Calculated properties

Compound, Symmetry, Functional, Remark, Total energy with respect to the Pmmn structure [meV atom⁻¹]
orthorhombic Cu2InSn, Pmc2_1, GGA-PBEsol, -, 29.11
cubic Au2CuIn, Fm-3m, optB88-vdW, doubtful: it includes the strain energy of another functional's geometry, 22.63
orthorhombic Au3Cu, Imm2, HSE12s, doubtful: it includes the strain energy of another functional's geometry, 30.17
Au2InSn, R3m, RPA@r2SCAN, doubtful: it includes the strain energy of another functional's geometry, 108.2